## monoclinic HfO2, barium at the hafnium position adjacent to the lithium interstitial, charge 0, spin 1/2, about C1 symmetry, nucleus: Hf with 7 O at 2.00 to 2.35 Å, 2.13 Å from the atom with the most spin
HSE06 hybrid DFT results
remark: this charge is never the stable one; the isotropic part lacks core polarization
¹⁷⁷Hf isotropic hyperfine parameter a_iso: -13.0 MHz
dipolar ¹⁷⁷Hf hyperfine coupling constant T (A∥ = a_iso + 2T): 0.58 MHz